DFT results

At the GGA-PBEsol level, ordered CdS₀.₈Se₀.₂(112̄0) surface (R3m) (6.2 Å thick film) shows an electron affinity of 4.13 eV.